First-principles data

Q: What does GGA-PBEsol give for Sc5Bi4S (space group I4/mmm)?
A: The elastic constant C33 is 154.3 GPa, the elastic constant C44 is 24.39 GPa, the Poisson's ratio (Hill average) is 0.275, the longitudinal speed of sound in a polycrystal is 3.936 km/s, the transverse speed of sound in a polycrystal is 2.192 km/s and the elastic Debye temperature is 250.4 K.

Q: What does HSE06 hybrid DFT give for Ti4GaC2O (space group P-6m2)?
A: The elastic constant C33 is 380.3 GPa, the elastic constant C44 is 127.3 GPa, the Poisson's ratio (Hill average) is 0.197, the longitudinal speed of sound in a polycrystal is 8.460 km/s, the transverse speed of sound in a polycrystal is 5.198 km/s and the elastic Debye temperature is 754.3 K.

Task: estimate the r2SCAN meta-GGA result for ordered Ge0.25Si0.75 (space group P-4m2) (same cell size and shape as SnSi3).
Answer: elastic constant C33 114.8 GPa, elastic constant C44 64.83 GPa, Poisson's ratio (Hill average) 0.085, longitudinal speed of sound in a polycrystal 6.752 km/s, transverse speed of sound in a polycrystal 4.548 km/s and elastic Debye temperature 516.9 K

Q: What does WC give for Sr2BiI (space group P4/mmm) (same cell size and shape as Ca2BiI)?
A: The elastic constant C33 is 169.8 GPa, the elastic constant C44 is 7.63 GPa and the Poisson's ratio (Hill average) is 0.333.

Q: What does GGA-PBEsol give for Sc5Sb4S (space group I4/m)?
A: The elastic constant C33 is 176.7 GPa, the elastic constant C44 is 27.72 GPa, the Poisson's ratio (Hill average) is 0.264, the longitudinal speed of sound in a polycrystal is 4.972 km/s, the transverse speed of sound in a polycrystal is 2.815 km/s and the elastic Debye temperature is 328.0 K.

Task: estimate the r2SCAN meta-GGA result for MoPt4 (space group R-3m).
Answer: elastic constant C33 432.8 GPa, elastic constant C44 57.65 GPa, Poisson's ratio (Hill average) 0.376, longitudinal speed of sound in a polycrystal 4.395 km/s, transverse speed of sound in a polycrystal 1.957 km/s and elastic Debye temperature 264.9 K

Q: What does GGA-PBEsol give for Mg3TaAu4 (space group P4/mmm) (same cell size and shape as Mg3HfAu4)?
A: The elastic constant C33 is 121.2 GPa, the elastic constant C44 is 64.00 GPa, the Poisson's ratio (Hill average) is 0.328, the longitudinal speed of sound in a polycrystal is 3.427 km/s, the transverse speed of sound in a polycrystal is 1.734 km/s and the elastic Debye temperature is 221.9 K.

Task: estimate the GGA-PBEsol result for Sc3Pd2Hg (space group P4/mmm).
Answer: elastic constant C33 141.2 GPa, elastic constant C44 53.18 GPa, Poisson's ratio (Hill average) 0.339, longitudinal speed of sound in a polycrystal 4.414 km/s, transverse speed of sound in a polycrystal 2.181 km/s and elastic Debye temperature 275.3 K

Task: estimate the HSE06 hybrid DFT result for Ba4Ga (space group I4/m).
Answer: elastic constant C33 31.54 GPa, elastic constant C44 8.84 GPa, Poisson's ratio (Hill average) 0.251, longitudinal speed of sound in a polycrystal 2.281 km/s, transverse speed of sound in a polycrystal 1.316 km/s and elastic Debye temperature 116.6 K

Task: estimate the GGA-PBEsol result for Ba3As2P (space group P-62m).
Answer: elastic constant C33 58.66 GPa, elastic constant C44 23.85 GPa, Poisson's ratio (Hill average) 0.301, longitudinal speed of sound in a polycrystal 3.580 km/s, transverse speed of sound in a polycrystal 1.911 km/s and elastic Debye temperature 196.5 K

Q: What does GGA-PBEsol give for ordered Ta3W0.5Mo0.5 (space group I4/mmm)?
A: The elastic constant C33 is 324.2 GPa, the elastic constant C44 is 47.08 GPa, the Poisson's ratio (Hill average) is 0.384, the longitudinal speed of sound in a polycrystal is 4.282 km/s, the transverse speed of sound in a polycrystal is 1.858 km/s and the elastic Debye temperature is 242.8 K.

Task: estimate the r2SCAN meta-GGA result for Ba2SnBi5 (space group I4mm).
Answer: elastic constant C33 41.27 GPa, elastic constant C44 17.91 GPa, Poisson's ratio (Hill average) 0.320, longitudinal speed of sound in a polycrystal 2.508 km/s, transverse speed of sound in a polycrystal 1.291 km/s and elastic Debye temperature 131.8 K

Task: estimate the r2SCAN meta-GGA result for SnPb2Se3 (space group P-3m1).
Answer: elastic constant C33 77.29 GPa, elastic constant C44 45.53 GPa, Poisson's ratio (Hill average) 0.255, longitudinal speed of sound in a polycrystal 3.530 km/s, transverse speed of sound in a polycrystal 2.025 km/s and elastic Debye temperature 218.6 K

Q: What does HSE06 hybrid DFT give for W4AuGeC2 (space group P-6m2)?
A: The elastic constant C33 is 366.8 GPa, the elastic constant C44 is 94.61 GPa, the Poisson's ratio (Hill average) is 0.342, the longitudinal speed of sound in a polycrystal is 4.938 km/s, the transverse speed of sound in a polycrystal is 2.423 km/s and the elastic Debye temperature is 340.2 K.

Task: estimate the GGA-PBEsol result for La3PtPd8 (space group R-3m).
Answer: elastic constant C33 219.2 GPa, elastic constant C44 34.30 GPa, Poisson's ratio (Hill average) 0.363, longitudinal speed of sound in a polycrystal 4.239 km/s, transverse speed of sound in a polycrystal 1.965 km/s and elastic Debye temperature 248.6 K

Q: What does rVV10 give for TaPtSSe3 (space group P3m1)?
A: The elastic constant C33 is 39.31 GPa, the elastic constant C44 is 12.86 GPa and the Poisson's ratio (Hill average) is 0.273.